First-principles data

Q: What does HSE06 give for a vacancy of Zn in zinc-blende ZnSe (F-43m) (in its lowest form at each charge) (remark: not checked against measurements)?
A: The relaxation volume ΔV_rel of the 0 charge state is 1.4 Å³, the lowest (most negative or least positive) strain derivative of the formation energy among defect orientations, (001) biaxial tension, q = 0 is -38 meV/%, the biaxial strain coefficient of the defect formation energy ((001) plane, tensile positive), highest value over all orientations, charge state 0 is 62 meV/%, the rate of change of the formation energy with uniaxial-stress tensile strain along [110], q = 0, lowest value over orientations is -19 meV/% and the maximum ∂E_form/∂ε over orientations, uniaxial tension along [110] with lateral relaxation, charge state 0 is 55 meV/%.

Task: estimate the RPBE ΔSCF on r2SCAN+rVV10 geometries result for a surface Ni atom (bonded to H and 9 Ni, and to N of the adsorbate; 0.2 Å above the adsorbate-free surface's top heavy atom) beside the adsorbed product of the step N2H4 → NHNH2* + H* (N2H4 dissociates at a bond to H) on adsorbate-free Ni (111) facet (coverage 1.20 per nm²) (remark: the product may have lower forms; about the mean of a spin-split line).
Answer: Ni 2p3/2 binding energy shift relative to the substrate peak 0.14 eV

Task: estimate the optB88-vdW//rev-vdW-DF2 result for Ti(C₆H₆)₂(g) + 2 SiH₄(g) → TiSi₂(s) + C₆H₆(g) + 3 C₂H₂(g) + 4 H₂(g) (remark: this method missed its lab check, putting depositions too far uphill).
Answer: electronic energy of reaction 5.36 eV, reaction free energy ΔG(T = 200 °C, p_i = 1 bar for each gas) 1.67 eV, reaction free energy ΔG(T = 300 °C, p_i = 1 bar for each gas) 0.98 eV and reaction free energy ΔG(T = 400 °C, p_i = 1 bar for each gas) 0.27 eV

Q: What does rev-vdW-DF2 give for the band of the skeletal bend at CH bonded to two C and Pt (mixed with the skeletal bend at C bonded to three C and Pt; one mode per cell) at the reacting site after the step Pt(MeCp)Me3 → C9H15Pt* + H* (Pt(MeCp)Me3 dissociates at a C-H bond of the ring's methyl) on Ir(111) with fcc-site O at one-quarter-monolayer coverage in a (2×2) arrangement (1.0 nm² cell) (remark: such values missed their lab check in r2SCAN+rVV10; the product may have lower forms)?
A: The harmonic vibrational wavenumber ν̃ is 510 cm-1.

Q: What does DD-r2SCAN + one-dimensional multiphonon theory with HSE06 coupling give for a defect pair of Zn at a substitutional site and an O interstitial defect (Zn_Si–Oᵢ) in diamond cubic Si (#227) (net spin 1 μB at charge -1 and 0 μB at charge -2) (remark: the pair isn't bound at some charges; one vibration describes it poorly; from an extrapolated curve; other routes probably dominate; such values missed their lab check badly, and real capture can be far faster)?
A: The hole capture cross section by direct multiphonon emission at 300 K for the defect in charge state -2 is 2.7e-24 cm².

Task: estimate the HSE06-D3//r2SCAN+rVV10 result for SiH3(NMe2) adsorbed on AlN(0001), with three F for every four top Al atoms (coverage 1.00 per nm², intact) (remark: not checked against measurements; the slab has an unscreened polarization field; a bond of the surface opens).
Answer: E_ad (negative values indicate attraction to the surface) -2.29 eV

Task: estimate the RPBE//r2SCAN+rVV10 result for the reaction AsH3(g) → AsH2* + H* (dissociative adsorption; AsH2 goes to the Ga atom and H to the Sb atom) at two bonded surface atoms (bare Ga and bare Sb) on clean GaAs(110) (1.35 nm² cell) (remark: not checked against measurements).
Answer: adsorption energy before reaction, E(adsorbed) − E(separated) -0.03 eV, reaction energy relative to the separated reactants 0.50 eV and E_rxn at the most stable site found (product vs. separated reactants) 0.07 eV

Task: estimate the harmonic transition-state theory on RPBE//rev-vdW-DF2 result for the reaction Ta(CH3)3Cl2* → Ta(CH3)2Cl2* + CH3* on Al-terminated Al3Ta(110) precovered with 17.2 H per nm² (1.4 nm² cell) (remark: the surface itself rearranges; the layer rearranges into a higher form than its reference, and a lower one may exist; the search may have missed a lower arrangement of the layer; may include a further rebuilding of the surface; only an estimate, as no saddle converged; may be too fast, as any rise to the separated fragments isn't counted; DFT didn't follow the whole path; the reactant is unbound in this method, so this means little).
Answer: lg(k_fwd/s⁻¹) at 200 °C -1.4, lg(k_fwd/s⁻¹) at 300 °C 1.0 and lg(k_fwd/s⁻¹) at 400 °C 2.7

Task: estimate the HSE06 result for Mg on the B site (MgB) in h-BN (#194) (at the measured lattice, charge +1, spin 1, about C3v symmetry, nucleus: B with 3 N at 1.44 Å, 3.75 Å from the atom with the most spin, mean of 6 alike).
Answer: boron-11 quadrupole coupling constant (QCC) 3.73 MHz, asymmetry parameter of the electric-field-gradient (EFG) tensor 0.04, atomic spin population (Voronoi partitioning) 0.003 electrons, s-orbital spin population in the atom's PAW sphere 0.001 electrons and atomic p spin population ρ_p (PAW sphere) 0.002 electrons

Task: estimate the PBE0-D3(BJ)//ωB97X-D3(BJ) result for the gas-phase protolysis Ru(MeCp)2 + N2H4 → Ru(NH2NH)(MeCp) + MeCpH (MeCpH: 1-methylcyclopentadiene) (remark: the same calculation in ωB97M-V missed its lab check on transition metals' reaction enthalpies).
Answer: enthalpy change from reactants to products at 298 K 232.3 kJ mol⁻¹

Task: estimate the harmonic transition-state theory on rev-vdW-DF2 result for the dissociation of adsorbed CH₃N(CH₂)NH into adsorbed CH₃N(CH)NH and H on Pt(111) (remark: this method missed its lab check on barriers).
Answer: lg(k_fwd/s⁻¹) at 200 °C 9.3, lg(k_fwd/s⁻¹) at 300 °C 10.3, lg(k_fwd/s⁻¹) at 400 °C 11.0 and common logarithm of the rate constant of the back reaction in s⁻¹ per site, at 300 °C and unit coverages 7.7

Q: What does r2SCAN give for an In atom (bonded to 6 O; 2.55 Å from the defect) at interstitial H (charge -1; as a hydroxyl; nearest metals In at 2.5 Å, Ga at 2.6 Å, Ga at 2.6 Å, In at 3.0 Å and Ga at 3.2 Å) in a-In-Ga-O (cation ratio In:Ga = 1:5) (remark: such values missed their lab check, which had only other elements; a learned potential made the glass; metals trap two of the electrons, and in HSE06 such forms are almost never as stable as charge +1)?
A: The QCC C_Q for In-115 is 178 MHz and the EFG tensor asymmetry is 0.84.

Q: What does harmonic transition-state theory on rev-vdW-DF2 give for SiBr₃N(CH₃)₂* → SiBr₂N(CH₃)₂* + Br* on Si-terminated ZrSi₂(021) (c < a < b) (remark: this method missed its lab check on barriers)?
A: The lg(k_fwd/s⁻¹) at 200 °C is 10.3, the lg(k_fwd/s⁻¹) at 300 °C is 10.7, the lg(k_fwd/s⁻¹) at 400 °C is 10.9, the common logarithm of the rate constant of the back reaction in s⁻¹ per site, at 300 °C and unit coverages is -3.8 and the log10 of the reactive sticking coefficient at 300 °C is -1.2.

Q: What does RPBE on rescaled r2SCAN geometries give for cleavage through a sheet of Re on Co sites in the (111) plane of CoSi₂ (#225) (fluorite-type structure, 2.05 Re per nm² or 1 per 4 primitive cells of the plane, neutral cell, cut between atomic planes 1.53 Å apart, with Si outermost on both sides) (remark: not checked against measurements)?
A: The relaxed ΔW_sep per Re atom (bulk-to-surface E_seg, negative if embrittling) is -0.52 eV, the relative change in relaxed W_sep vs. the pure crystal is -6.3 % and the relaxed work of separation W_sep (both surfaces combined) is 2.46 J m-2.

Task: estimate the r2SCAN on PBEsol geometries result for randomly placed Re atoms on Ni sites in NiAl (#221) (11.8 per 100 lattice sites, or 24% of the Ni sites).
Answer: g(E_F), electronic density of states per atom at the Fermi level 0.45 states/(eV atom)

Q: What does rev-vdW-DF2 give for the reaction cyclo[CH(SiCl)CHCHCHCH]* → (Cp)* + SiCl* on Si/Ti-terminated Ti5Si3(0001) (remark: this method missed its lab check; the program warned about an electronic state; only an estimate, as no saddle converged)?
A: The intrinsic activation energy of the surface step, from the adsorbed reactant is 0.03 eV.

Task: estimate the r2SCAN+rVV10 result for a surface O atom (bonded to 2 Hf; 3.5 Å below the adsorbate-free surface's top heavy atom) beside intact adsorbed AlMe2(OiPr) on fluorinated monoclinic HfO2(-111), with 18.3 F per nm² (coverage 0.76 per nm²) (remark: the surface is metastable, as it has a lower form; a bond of the surface opens).
Answer: minimum O–Hf bond length 1.90 Å and longest O–Hf bond length 1.97 Å

Q: What does ωB97M-V/SMD//B3LYP-D4 give for Si-Si bond oxidation by H₂O₂ in water (silicon cluster model Si(OH)₃-SiH₂F) (3 further explicit waters, etchant at 1 mol/L, multistep oxidation) (remark: this method missed its lab check)?
A: The complexation free energy at 25 °C (reactant complex minus separated reactants) is 12.7 kJ mol⁻¹, the Gibbs free energy of the intermediate (bond intact) relative to the separated reactants at 25 °C is 42.0 kJ mol⁻¹, the Gibbs energy of the second transition state relative to the separated reactants (2 Si-O bonds form, Si-Si breaks, O-O breaks and H transfer, 25 °C) is 65.6 kJ/mol and the G(product complex) − G(separated reactants) at 25 °C is -569.8 kJ mol⁻¹.

Q: What does HSE06 on r2SCAN geometries give for an O atom (bonded to 3 Ga; to 3 Ga and 1 Zn without the defect; 2.64 Å from the defect) at interstitial H (charge +1; as a hydroxyl; nearest metals Ga at 2.3 Å, Ga at 2.5 Å, Zn at 2.6 Å, Ga at 2.6 Å and Zn at 3.1 Å) in a-Ga-Zn-O (cation ratio Ga:Zn = 5:1) (remark: such values missed their lab check; a learned potential made the glass)?
A: The nuclear quadrupole coupling constant C_Q of ¹⁷O is 3.84 MHz.

Q: What does LAK on r2SCAN geometries give for α-Ga₂O₃:W (R-3c) with 1.56% of Ga replaced by W (6.5 × 10^20 cm^-3) (periodic array of neutral dopants, at the undoped r2SCAN lattice, no spin-orbit coupling) (remark: not checked against measurements)?
A: The calculated E_g (undoped host) is 3.834 eV.

Task: estimate the r2SCAN result for Sn at the (10-13)[1-210] symmetric tilt grain boundary in hcp Ru (substituting for Ru, 2.25 solute atoms per nm²).
Answer: closest Sn-Ru approach 2.70 Å, q_Bader(Sn solute) 0.63 e and additional expansion perpendicular to the boundary plane vs. the clean boundary 0.09 Å

Task: estimate the r2SCAN+rVV10 result for a free-standing (111) film of 6 cation layers cut from polar orthorhombic (Pca21) HfO2 (polar axis c, 1×2 cell, with 2 × (OH⁻ added on the positive face and H⁺ added on the negative face), doped with 2 La for Hf and 1 O vacancy per 90 Å² cell, dopants in the outermost cation layer at the polarization's positive face) (remark: not checked against measurements; sensitive to the arrangement of H; the k-mesh can miss a band edge).
Answer: ionisation potential at the positive polar surface 6.41 eV, ionisation energy I of the surface with negative bound charge 6.30 eV, depth of the conduction band minimum below the vacuum level of the positive polar face 1.68 eV, E_ea (negatively polarised face) 1.57 eV and calculated energy gap (counting any surface states) 4.73 eV

Task: estimate the rev-vdW-DF2//r2SCAN+rVV10 result for the reaction Ge-H* + ZnEt2 → Ge-ZnEt* + C2H6 (ligand exchange on a hydrogen-ended surface) on Ge(111) with each top-layer Ge atom bearing one H (1.25 nm² cell) (remark: not checked against measurements).
Answer: adsorption energy before reaction, E(adsorbed) − E(separated) -0.36 eV, reaction energy ΔE, separated reactants → separated products -1.24 eV, product-complex energy relative to the separated reactants (products adsorbed, not yet desorbed) -1.40 eV and energy required to desorb the gaseous product 0.16 eV

Task: estimate the r2SCAN result for CdS (P63mc) (wurtzite structure, in shear on (0001) along [1-100], other stresses relaxed).
Answer: length of the most stretched Cd–S bond at 0% shear strain 2.549 Å, length of the most stretched Cd–S bond at 1.4% shear strain 2.549 Å, length of the most stretched Cd–S bond at 3.5% shear strain 2.550 Å, length of the most stretched Cd–S bond at 7% shear strain 2.552 Å, length of the most stretched Cd–S bond at 10.5% shear strain 2.556 Å and length of the most stretched Cd–S bond at 14% shear strain 2.564 Å

Task: estimate the r2SCAN result for an extra Co atom in amorphous Y2O3 (charge +1, mean over cells' lowest sites) (remark: this method missed its lab check; a learned potential made the glass).
Answer: NN distance around Co 1.83 Å

Task: estimate the harmonic transition-state theory on RPBE//rev-vdW-DF2 result for the reaction NiCp(NO)* + H* → Ni(NO)* + CpH* on Al-terminated Ni2Al3(10-11) (remark: probably too high; only an estimate, as no saddle converged).
Answer: log₁₀(k_1/s⁻¹), forward step, per site with θ = 1 for each adsorbed reactant, T = 200 °C -10.2, log₁₀(k_1/s⁻¹), forward step, per site with θ = 1 for each adsorbed reactant, T = 300 °C -5.9 and log₁₀(k_1/s⁻¹), forward step, per site with θ = 1 for each adsorbed reactant, T = 400 °C -2.9

Task: estimate the r2SCAN+rVV10 result for a Pca2_1 Hf₀.₅Zr₀.₅O₂(001) ferroelectric capacitor with Si-terminated CoSi₂(001) electrodes under short-circuit boundary conditions (8 cation planes thick, ordered alloy, fluorite-type CoSi2 strained to fit the film, abrupt single-domain model, polarization counted from cubic fluorite, with 1/2 H added for each outermost cation at its top interface, polarized toward the top interface, at the interface that the polarization points away from) (remark: not checked against measurements; the electrode is strained by up to 5.1%).
Answer: areal density of Hf(film)–Si(electrode) contacts 11.4 per nm², smallest interatomic separation between film-side Hf and electrode-side Si 3.20 Å and interatomic distance averaged over Hf(film)···Si(electrode) contacts 3.30 Å

Task: estimate the HSE06-D3//r2SCAN+rVV10 result for NF₃ on defective single-layer MoS₂ (unsupported), with 1 in 16 S sites of the top S layer vacant (coverage 0.72 per nm², reacted: split into NF2 (unbound) and F (on Mo), 1 F-N bond opened) (remark: not checked against measurements; other products may be lower).
Answer: adsorption energy with surface reaction, referenced to the gas-phase molecule (exothermic negative) -1.96 eV

Q: What does r2SCAN ΔSCF on r2SCAN+rVV10 geometries give for an Al atom (in C4H10Al; bonded to 2 C, and to N and Ti of the surface) of the adsorbed product of the step AlEt3 → AlEt2* + Et* on clean TiN(100) slab (coverage 0.86 per nm²) (remark: its lab check passed, but had no case like this; its calibration, in a metal, may not carry over; the product may have lower forms)?
A: The Al 2p3/2 binding energy (referenced to the Fermi level, calibrated to one measured line) is 72.46 eV.

Task: estimate the PBEsol result for CdSe (F-43m) (in shear on (111) along [1-10], other stresses relaxed).
Answer: true shear stress at a shear strain of 21% 1.82 GPa, true shear stress at a shear strain of 24.5% 1.97 GPa, true shear stress at a shear strain of 28% 2.08 GPa, true shear stress at a shear strain of 31.5% 2.15 GPa, true shear stress at a shear strain of 35% 2.13 GPa and true shear stress at a shear strain of 38.5% 1.97 GPa

Task: estimate the r2SCAN ΔSCF on r2SCAN+rVV10 geometries result for a surface O atom (bonded to Si, and to Sb of the adsorbate; 0.4 Å below the adsorbate-free surface's top heavy atom) beside the adsorbed product of the step O-H* + Sb(NMe2)3 → O-Sb(NMe2)2* + HNMe2 on OH-terminated α-cristobalite SiO₂(101) bearing 4.9 single Si–OH groups per square nanometer (coverage 0.61 per nm²) (remark: its lab check passed, but had no case like this; the product may have lower forms; less sure, as electrons probably drifted into a level that the hole pulls down).
Answer: binding energy E_b of the oxygen 1s level with respect to the vacuum level of the surface without adsorbates (calibrated to one measured line) 536.89 eV, O 1s binding energy shift relative to the substrate peak -1.08 eV and final-state (screening) contribution to the O 1s binding energy shift from the substrate line -0.74 eV

Task: estimate the r2SCAN result for Sn_W substitutional defect in amorphous Ta₄₀W₃₅Si₂₅ (mean over sites) (remark: not checked against measurements; a learned potential made the glass; only 2 sites gave a value).
Answer: substitution energy with bulk Sn and bulk W as reference states 1.23 eV